* orthorhombic Ge2Si2C in Imm2: MACE-MPA-0 (machine-learned potential) average volume per atom 16.8 Å^3/atom
* trigonal W5MoN6 in P3m1: GGA-PBEsol lowest zone-center optical phonon frequency (negative if imaginary) 32.79 cm⁻¹
* rhombohedral LaClAt2 in R3m, biaxially strained by +3% in the (0001) plane: rev-vdW-DF2 hole effective mass (harmonic mean over directions) 0.481 mₑ, elastic strain energy 15.04 meV atom⁻¹, mean in-plane stress σ∥ (positive = tensile) 2.015 GPa
* orthorhombic K2Li4SbAs in Pmm2, biaxially strained by +1.5% in the (001) plane: GGA-PBEsol average volume per atom 25.4 Å^3/atom
* C5FeO5 in C2/c, +2.4% biaxial strain in the (100) plane: HSE06+D3 calculated band gap 4.92 eV
* orthorhombic La6Zn4CdSi in Cmmm: r2SCAN+SOC DOS within ~0.4 eV of EF 0.833 states/eV per atom
* tetragonal BaMgPF in P4/nmm: rev-vdW-DF2 elastic tensor component C33 68.04 GPa, elastic tensor component C44 30.90 GPa, νH 0.248, longitudinal sound speed in the polycrystalline material 4.787 km/s, transverse acoustic velocity vT in polycrystalline form 2.770 km/s, elastic Debye temperature θD 326.2 K
* CsKI2O6 in Pm: r²SCAN conduction-band effective mass 0.56 mₑ
* orthorhombic Ta2PdPtGe2 in Pmc21: SG4 average volume per atom 15.6 Å^3/atom
* Ga4Al3P3As4 in Imm2: SevenNet-0 (machine-learned potential) lowest zone-center optical phonon frequency (negative if imaginary) 48.44 cm⁻¹
* trigonal InSbSSe2 in P3m1: optB88-vdW hole effective mass (harmonic mean over directions) 0.512 mₑ
* rhombohedral Ti2PtNiGe2 in R3m: GGA-PBEsol elastic tensor component C13 104.5 GPa, elastic tensor component C33 285.3 GPa, elastic tensor component C44 70.16 GPa, νH 0.304, longitudinal sound speed in the polycrystalline material 5.505 km/s, transverse acoustic velocity vT in polycrystalline form 2.922 km/s
* rhombohedral CuFe2IO6 in R3: r²SCAN (remark: not the ground state) maximum atom-resolved spin moment 3.995 Bohr magnetons
* Nb4GeC3 in P63/mmc: PET-OMAD-S (machine-learned potential) average volume per atom 12.5 Å^3/atom
* TaIr3Al2 in P4/mmm: TASK DOS within ~0.2 eV of EF 0.240 states/eV per atom
* rhombohedral PbCdSTe in R3m: HSE calculated band gap 0.63 eV